DFT results

Within r2SCAN meta-GGA, tetragonal Hf1 Mg1 N2 (I4<sub>1</sub>/amd, tetragonal) (+1.2% uniaxial strain along [100]) is found to have a cell length c of 9.084 Å, a ρ of 8.613 g/cc, an average distance from each atom to its closest neighbor of 2.184 Å, a shortest bond length from Hf to its first coordination sphere of 2.178 Å, a maximum first-shell bond length around hafnium of 2.231 Å and an average strain perpendicular to the loading direction of -0.312 %.